With optB88-vdW, we obtain for CrPt4 (No. 87) (remark: not the ground state) a near-Fermi-level density of states (DOS, window half-width ≈ 0.2 eV) of 1.382 states/eV per atom, a degree of spin polarisation around EF of 12.33 % and a largest single-site spin moment (m_max) of 1.894 μB.
Calculations on NiSe2 (No. 166) with optB88-vdW yield a near-Fermi-level density of states (DOS, window half-width ≈ 0.2 eV) of 0.613 states/eV per atom and an average Fermi velocity of 3.575 10⁵ m/s.